{"formula": "Zn6As3BrCl2", "sg": "P31m", "case": "(10-10) surface, 18.5 Å film", "xc": "r2SCAN meta-GGA", "EA [eV]": 4.2}
{"formula": "4H-tin(IV) sulfide", "case": "free-standing 2D crystal, 4 layers", "xc": "DFT-LDA", "remark": "doubtful", "EA [eV]": 5.7, "expt.": "SnS2 (P-3m1): electron affinity 4.24 eV"}
{"formula": "PtSSe", "sg": "P2₁/m", "case": "free-standing 2D crystal, 1 layer", "xc": "PBE+D3(BJ)", "EA [eV]": 4.4}
{"formula": "SrCaH₄", "case": "slab model of the (010) surface, about 14 Å thick (on the ordered crystal's own axes), with Br for the outermost H", "xc": "r2SCAN meta-GGA", "EA [eV]": 2.5}
{"formula": "InGaAlP₃", "sg": "P3m1", "case": "(11-20) facet, 6.0 Å film", "xc": "HSE06@PBE", "EA [eV]": 4.6}
{"formula": "GeSn₂N₄", "sg": "P2₁/m", "case": "(0 1 0) facet, 5.0 Å film", "xc": "r2SCAN meta-GGA", "EA [eV]": 5.8}
{"formula": "quartz (silicon dioxide)", "sg": "P3₁21", "case": "(0001) facet, 12.7 Å film", "xc": "DFT (PBE)", "EA [eV]": 4.5, "expt.": "SiO2 (phase not stated): electron affinity 0.9 eV"}
{"formula": "InGaS2", "sg": "P-3m1", "case": "sheet, 2 layers", "xc": "HSEsol", "EA [eV]": 4.4}